{"formula": "α-cristobalite SiO₂(101) surface with 4.9 single silanol groups/nm²", "case": "reaction Y-O-H* + Zr(NMe2)4 → Y-O-Zr(NMe2)3* + HNMe2 (next cycle's ligand exchange; following O-H* + YCp3 → O-Y(C5H5)2* + CpH and then O-Y(C5H5)2* + H2O → O-Y(C5H5)(OH)* + CpH and then O-Y(C5H5)(OH)* + H2O → O-Y(OH)2* + CpH; the grafted Y is bonded to three O and one OH of the surface), 1.63 nm² surface cell", "xc": "r²SCAN+rVV10", "remark": "a surface group had already gained or lost an atom, unlike in the equation; the starting fragment isn't quite the equation's", "product bond length r(Zr–O) for the newly formed bond [Å]": 1.87}